Calculated properties

Formula  Space group  Functional  Formation enthalpy [eV per atom]  measured
MgMnRu2  P4/mmm  DFT-r2SCAN  -0.02  -
BiMo₂S₂  P2₁/m  DFT-r2SCAN  -0.51  -
HfCoZn₃  P2₁/m  DFT-r2SCAN  -0.17  -
LaAu₄Ge₂  P4₂/mnm  DFT-r2SCAN  -0.41  -
FeV₂O₆  P1  r2SCAN+U  -2.10  FeV2O6 (phase not stated): formation enthalpy -1899 kJ/mol (298 K)
Y2Mn3Si5  Cm  DFT-r2SCAN  -0.54  -
Cs₅AsS₄Br₂  Amm2  r2SCAN+rVV10  -1.34  -
Ca₆Ga₂N  Fm3̄m  DFT-r2SCAN  -0.54  -
YCo₄In  F4̄3m  DFT-r2SCAN  -0.10  -
Na3Tm2BiTe6  C2/m  r2SCAN+rVV10  -1.24  -
LaVGe  P4/nmm  DFT-r2SCAN  -0.56  -
Zr₂IrZn  P2₁/m  DFT-r2SCAN  -0.69  -
BaTeSe3  Pnma  r2SCAN+rVV10  -1.03  -
Na2TlAlO4  I-4  DFT-r2SCAN  -1.92  -
NaSbTeO₆  P3̄1c  DFT-r2SCAN  -1.47  -
Sc₆Cu₂Ge  Immm  DFT-r2SCAN  -0.32  -
La2FeGe2  C2/m  DFT-r2SCAN  -0.67  -
Mg2Pd3Ag  Cmmm  DFT-r2SCAN  -0.54  -
MgFePt₂  P4/mmm  DFT-r2SCAN  -0.60  -
Li₃PaPu₂S₆  C2/m  DFT-r2SCAN  -1.85  -
PbMn₃Br₈  R3̄m  r2SCAN+U+rVV10  -1.17  -
raspite (PbWO4)  P21/c  DFT-r2SCAN  -2.08  PbWO4 (I41/a): formation enthalpy -1121 kJ/mol (298 K)
Ta₂Mn₃Si  P6₃/mmc  DFT-r2SCAN  -0.35  -
TlCuNpSe₃  Cmcm  r2SCAN+rVV10  -1.05  -